Simulation summary

[DD-RSH-CAM] cubic BAs (F-43m), Bi on B's site (remark: spin-orbit coupling matters here, and is left out): transition level above valence band (+2/+1) = 0.64 eV, transition level below conduction band (+2/+1) = 1.16 eV, transition level above valence band (+1/0) = 1.10 eV, transition level below conduction band (+1/0) = 0.70 eV
[r2SCAN+rVV10 with HSE06 band edges + a hydrogenic model with r2SCAN's band mass] rhombohedral Bi2Te3 (R-3m), Ge on Bi's site (remark: spin-orbit coupling matters here, and is left out; this method missed its lab check): transition level above valence band (0/-1) = 0.00 eV, transition level below conduction band (0/-1) = 0.84 eV
[DFT-r2SCAN] rutile SnO₂, Pd replacing Sn, total spin moment of 0 μB in the 0 charge state and 1 μB in the -1 charge state (remark: one charge would lose its carrier to a band; this method missed its lab check): transition level above valence band (0/-1) = 2.16 eV, transition level below conduction band (0/-1) = -0.38 eV
[HISS] AlN, Ti replacing Al complexed with a H interstitial, μ_tot(q = +1) = 1 μB, μ_tot(q = 0) = 0 μB, q = +1 in a metastable atomic configuration (remark: one charge is never the lowest (negative U); this method missed its lab check): transition level above valence band (+1/0) = 1.60 eV, transition level below conduction band (+1/0) = 5.02 eV
[DD-RSH-CAM] cubic CdS (F-43m, No. 216), Pd replacing Cd (remark: less sure for a partly filled d or f shell; a charge may not be stable): transition level above valence band (+2/+1) = 0.58 eV, transition level below conduction band (+2/+1) = 2.10 eV, transition level above valence band (+1/0) = 0.65 eV, transition level below conduction band (+1/0) = 2.03 eV
[DFT-HSE06] Ge₄SeS₃ (P-1, No. 2), C interstitial, ordered alloy (remark: a lower state may be missing; this method missed its lab check): transition level above valence band (0/-2) = 0.63 eV, transition level below conduction band (0/-2) = 1.01 eV
[DFT-r2SCAN] 4H-SiC, vanadium replacing Si complexed with a missing Si atom, charge-state-specific ground-state geometry (remark: the spin is unsure; not checked against measurements): transition level above valence band (-2/-3) = 2.45 eV, pressure coefficient of the transition level's height above the valence band (-2/-3) = 14 meV/GPa, pressure coefficient of the transition level's depth below the conduction band (-2/-3) = -12 meV/GPa
[G₀W₀@r2SCAN + r2SCAN relaxation energies] Zn4SeS3 (P-43m), interstitial Ni, an ordered alloy (remark: a lower state may be missing; less sure for a partly filled d or f shell; the host's gap may be too narrow; not converged with the cell's size; not checked against measurements): transition level above valence band (+1/0) = 2.04 eV
[DD-r2SCAN] HfZrO₄ (Pc, No. 7), Ta replacing Hf complexed with an O interstitial, ordered alloy, ground-state structure in each charge state (remark: not checked against measurements): transition level above valence band (-1/-2) = 5.29 eV, pressure coefficient of the transition level's height above the valence band (-1/-2) = 24 meV/GPa, pressure coefficient of the transition level's depth below the conduction band (-1/-2) = -11 meV/GPa
[DFT-HSE06] monoclinic HfO₂ (P2₁/c, No. 14), In replacing Hf complexed with S replacing O, charge-state-specific ground-state geometry (remark: not checked against measurements): transition level above valence band (+1/-1) = 2.20 eV, pressure coefficient of the transition level's height above the valence band (+1/-1) = -1 meV/GPa, pressure coefficient of the transition level's depth below the conduction band (+1/-1) = 1 meV/GPa
[r2SCAN+rVV10 on r2SCAN geometries] single interstitial W atom in a-Ta₃N₅, lowest-energy site per supercell, averaged over supercells (remark: not checked against measurements; a learned potential made the glass; charge or spin leaves the guest in some cells; an electronic state is unsure; a charge between them is left out, as it didn't stay on the guest): transition level above valence band (+6/+4) = 1.26 eV
[DFT-HSE06] α-Si3N4 (P31c), interstitial Mn (remark: a lower state may be missing; less sure for a partly filled d or f shell; the host's gap may be too narrow; this method missed its lab check): transition level above valence band (0/-2) = 5.08 eV, transition level below conduction band (0/-2) = 1.05 eV
[DD-RSH-CAM] Ga7AlAs8 (F-43m), Pt on Al's site, an ordered alloy (remark: spin-orbit coupling matters here, and is left out; less sure for a partly filled d or f shell): transition level above valence band (+1/0) = 0.34 eV, transition level below conduction band (+1/0) = 1.37 eV, transition level above valence band (0/-1) = 0.77 eV, transition level below conduction band (0/-1) = 0.94 eV, transition level above valence band (-1/-2) = 1.33 eV, transition level below conduction band (-1/-2) = 0.38 eV
[DFT-r2SCAN] CdTe, F replacing Te, total spin moment of 1 μB in the 0 charge state and 0 μB in the -1 charge state (remark: one charge is never the lowest (negative U); it has rearranged away from the named sites; this method missed its lab check): transition level above valence band (0/-1) = 0.67 eV, transition level below conduction band (0/-1) = 0.50 eV
[r2SCAN+rVV10 with HSE06 band edges] orthorhombic Sb₂S₃, vanadium replacing Sb, Wyckoff position 4c, coordinated by 5 S at an average distance of 2.70 Å (remark: less sure for a partly filled d or f shell; a charge may not be stable; this method missed its lab check): transition level above valence band (-3/-4) = 1.79 eV, transition level below conduction band (-3/-4) = 0.04 eV
[DD-r2SCAN] Si, substitutional Ir, total spin moment of 0 μB in the +1 charge state and 1 μB in the 0 charge state: transition level above valence band (+1/0) = 0.58 eV, transition level below conduction band (+1/0) = 0.57 eV; vs measured: Si (Fd-3m): defect level below the conduction band = 0.62 eV (for Ir, donor, substitutional, DLTS)
[G₀W₀@r2SCAN + r2SCAN relaxation energies] ScAl₇N₈ (Cm, No. 8), Ar interstitial, ordered alloy (remark: the carriers may be the host's own; a lower state may be missing; the guest may have taken a host atom's site; a charge may not be stable; the host's gap may be too narrow; not converged with the cell's size; not checked against measurements): transition level above valence band (+2/+1) = 2.10 eV
[DFT-HSE06] ferroelectric LiTaO₃, Fe replacing Ta (remark: less sure for a partly filled d or f shell; the host's gap is unsure; this method missed its lab check): transition level above valence band (0/-2) = 1.52 eV, transition level below conduction band (0/-2) = 3.90 eV, transition level above valence band (-2/-3) = 4.25 eV, transition level below conduction band (-2/-3) = 1.18 eV
[G₀W₀@r2SCAN + r2SCAN+rVV10 relaxation energies] Al₄Sb₃As (P-43m, No. 215), Br replacing As, ordered alloy (remark: spin-orbit coupling matters here, and is left out; not converged with the cell's size; not checked against measurements): transition level above valence band (+2/+1) = 1.21 eV
[DFT-r2SCAN] single interstitial Ni atom in a-Zr₂Al₂O₇, lowest-energy site per supercell, averaged over supercells (remark: not checked against measurements; a learned potential made the glass): transition level above valence band (+3/+2) = 0.51 eV, transition level above valence band (+2/+1) = 2.39 eV
[r2SCAN+rVV10 + SOC] Si_Sn in free-standing puckered monolayer SnSe (remark: one charge is never the lowest in HSE06 (negative U); such values missed their lab check): transition level above valence band (+1/0) = 0.02 eV, transition level below conduction band (+1/0) = 1.28 eV, transition level relative to the vacuum level (+1/0) = -4.62 eV
[DD-RSH-CAM] MgZn₃Se₄ (P-43m, No. 215), Ru interstitial, ordered alloy (remark: a lower state may be missing; less sure for a partly filled d or f shell; this method missed its lab check): transition level above valence band (+2/+1) = 1.26 eV, transition level below conduction band (+2/+1) = 2.12 eV, transition level above valence band (+1/0) = 2.20 eV, transition level below conduction band (+1/0) = 1.18 eV
[DFT-r2SCAN] borosilicate glass with four B for every 15 Si, containing one interstitial Mg atom, lowest-energy site per supercell, averaged over supercells (remark: not checked against measurements; the glass is a bond-switching model): transition level above valence band (+2/0) = 3.50 eV
[r2SCAN+rVV10 on r2SCAN geometries] single W interstitial in amorphous SiOₓ, x = 1.5, lowest-energy site per supercell, averaged over supercells (remark: not checked against measurements; the glass is a bond-switching model): transition level above valence band (+1/0) = 0.58 eV
[DD-r2SCAN] rhombohedral perovskite LaAlO₃, Ca replacing La complexed with a H interstitial, charge-state-specific ground-state geometry (remark: not checked against measurements): transition level above valence band (+1/0) = 0.58 eV
[DFT-HSE06] zinc-blende GaAs (F-43m), Bi on Ga's site, in its lowest form at each charge: transition level above valence band (+2/+1) = 0.30 eV, pressure coefficient of the transition level's height above the valence band (+2/+1) = 6 meV/GPa, pressure coefficient of the transition level's depth below the conduction band (+2/+1) = 111 meV/GPa
[r2SCAN with HSE06 band edges] cubic perovskite SrTiO₃, W interstitial (remark: a lower state may be missing; spin-orbit coupling matters here, and is left out; less sure for a partly filled d or f shell; a charge may not be stable; the host's gap is unsure): transition level above valence band (+5/+4) = 2.71 eV, transition level below conduction band (+5/+4) = 0.62 eV, transition level above valence band (+4/+3) = 2.80 eV, transition level below conduction band (+4/+3) = 0.54 eV
[DFT-r2SCAN] alpha-Al₂O₃ (R-3c, No. 167), Ag interstitial, total spin moment of 2 μB in the +3 charge state and 1 μB in the +2 charge state (remark: the same atoms are lower as another defect; this method missed its lab check): transition level above valence band (+3/+2) = 0.49 eV, transition level below conduction band (+3/+2) = 6.66 eV
[DFT-r2SCAN] β-Ga₂O₃, Ge replacing Ga complexed with Zn replacing Ga, charge-state-specific ground-state geometry (remark: the pair may not be bound; one charge would lose its carrier to a band; not checked against measurements): transition level above valence band (+2/+1) = -0.33 eV, pressure coefficient of the transition level's height above the valence band (+2/+1) = -4 meV/GPa, pressure coefficient of the transition level's depth below the conduction band (+2/+1) = 49 meV/GPa
[G₀W₀@r2SCAN + r2SCAN relaxation energies] Si₂CN₄ (Aea2, No. 41), Pt interstitial (remark: a lower state may be missing; spin-orbit coupling matters here, and is left out; less sure for a partly filled d or f shell; a charge may not be stable; an unsure finite-size correction; the carriers may be the host's own; the host's gap may be too narrow; not converged with the cell's size; not checked against measurements): transition level above valence band (-2/-3) = 6.36 eV
[G₀W₀@r2SCAN + r2SCAN relaxation energies] zinc-blende ZnS (F-43m, No. 216), Co interstitial (remark: a lower state may be missing; less sure for a partly filled d or f shell; a charge may not be stable; the host's gap may be too narrow; not converged with the cell's size; not checked against measurements): transition level above valence band (0/-1) = 3.74 eV
[r2SCAN with HSE06 band edges + a polaron self-interaction correction] MgZn7Se8 (F-43m), Bi on Zn's site, an ordered alloy, on the 4b site with 4 Se neighbours at a mean 2.47 Å (remark: spin-orbit coupling matters here, and is left out; the host's gap may be too narrow): transition level above valence band (+1/0) = 1.98 eV, transition level below conduction band (+1/0) = 0.52 eV